According to PBEsol, ordered Mg2Zr0.5Ti0.5O4 [No. 2] has a formation energy from the elements of -2.90 eV per atom. According to PET-OMat-S (machine-learned potential), Y6PSb5 [C2/m] has a formation energy from the elements of -1.22 eV per atom. According to r2SCAN, K5AuO2Te [P4/mmm] has a formation energy from the elements of -1.21 eV per atom. According to PBEsol, Zr2Ti4NbN7 [No. 71] has a formation energy from the elements of -1.78 eV per atom. According to LDA, BaMgS2O8 [R-3] (remark: doubtful: it includes the strain energy of another functional's geometry) has a formation energy from the elements of -2.46 eV per atom. At the PBEsol level, Ga4GeSb2Te [No. 121] shows a formation energy from the elements of -0.14 eV per atom. At the PET-OMat-S (machine-learned potential) level, Fe2Pd6Cu [No. 69] shows a formation energy from the elements of -0.12 eV per atom. According to PET-OMat-S (machine-learned potential), Ca2Pt3InAl4 [No. 115] has a formation energy from the elements of -0.82 eV per atom. At the revTPSS level, Pb4Sn4S2Te5Se [P2/m] (remark: doubtful: it includes the strain energy of another functional's geometry) shows a formation energy from the elements of -0.40 eV per atom. At the OFR2 level, Y6Co3Pd2AuC3 [No. 12] (remark: doubtful: it includes the strain energy of another functional's geometry) shows a formation energy from the elements of -0.63 eV per atom. According to HSE06, RhAsTe [No. 29] has a formation energy from the elements of -0.73 eV per atom. According to PET-OMAD-S (machine-learned potential), Rh4Zn3Sb [No. 139] has a formation energy from the elements of -0.47 eV per atom.